First-principles data

We ran DFT (r2SCAN) on SmOs2 [P63/mmc] and found that its Re(ε) at 633 nm is -5.0 and its imaginary part of the dielectric function at 633 nm is 36. When Cs3BiPu2Te6 [C2/m, monoclinic] is calculated with r²SCAN+rVV10, the Bader volume averaged over Cs sites is 40.7 Å³, the Bader volume averaged over Bi sites is 27.1 Å³, the Bader volume averaged over Pu sites is 23.9 Å³ and the Bader volume averaged over Te sites is 48.7 Å³. We ran DFT (r2SCAN) on ErCuPb [P63mc] and found that its absorption cross section per particle volume (C_abs/V) for a small sphere immersed in water, 400 to 700 nm is 12 μm²/μm³ and its absorption cross section per particle volume (C_abs/V) for a small sphere immersed in water, 700 to 1350 nm is 2.6 μm²/μm³. When Sr2Zn2Al [Immm] is calculated with DFT (r2SCAN), the Bader volume averaged over Sr sites is 22.3 Å³, the Bader volume averaged over Zn sites is 29.6 Å³ and the Bader volume averaged over Al sites is 28.7 Å³. We ran DFT (r2SCAN) on ThPa3O8 [R-3m, rhombohedral] and found that its spectral reflectance R(λ) at 450 nm is 9 %, its spectral reflectance R(λ) at 550 nm is 6 %, its spectral reflectance R(λ) at 633 nm is 10 % and its spectral reflectance R(λ) at 650 nm is 12 %. We ran DFT (r2SCAN) on Zr2ON2 [P1, triclinic] and found that its electron m* at 8° relative to [011] is 0.63 m₀, its electron m* at 11° relative to [110] is 0.76 m₀ and its electron m* at 10° relative to [101] is 0.91 m₀. We ran DFT (r2SCAN) on Ca4In2N [I4_1/amd, tetragonal] and found that its Bader volume averaged over Ca sites is 15.3 Å³, its Bader volume averaged over In sites is 46.1 Å³ and its Bader volume averaged over N sites is 20.5 Å³. We ran DFT (r2SCAN) on KLa(CO3)2 [C2/c, monoclinic] and found that its electron DOS mass m_de is 6.0 m₀, its effective density of states at the conduction band edge at 300 K is 3.7e+20 cm^-3, its energy separation to the next conduction band is 0.08 eV, its effective mass of a hole (m*_h) is 5.3 m₀, its valence-band density-of-states effective mass is 5.5 m₀ and its N_V (300 K) is 3.2e+20 cm^-3. When VW4Mo3 [Immm, orthorhombic] is calculated with DFT (r2SCAN), the NN V–Mo separation is 2.71 Å, the NN V–W separation is 2.71 Å and the NN W–Mo separation is 2.71 Å. When CaGd4O7 [P-1] is calculated with r²SCAN shifted to the HSE06 gap, the n_∞ is 1.97, the high-frequency dielectric constant is 3.87, the index of refraction at 589 nm is 2.00, the double refraction at long wavelengths is 0.045, the birefringence (λ = 589 nm) is 0.048 and the Abbe number is 41. We ran r²SCAN+rVV10 on Rb2SnBrCl5 [I4mm] and found that its Bader volume averaged over Rb sites is 27.9 Å³, its Bader volume averaged over Sn sites is 12.6 Å³, its Bader volume averaged over Br sites is 34.9 Å³ and its Bader volume averaged over Cl sites is 31.3 Å³. We ran hybrid DFT (HSE06) on FrRb2Ag3P2 [R-3m] and found that its calculated E_g^dir is 1.89 eV, its calculated electronic band gap E_g with SOC included is 1.84 eV and its calculated E_g^dir (with SOC) is 1.84 eV.